Crystal, Space group, Theory, K0 [GPa]
Cr2YB6, "Immm, #71", r2SCAN, 205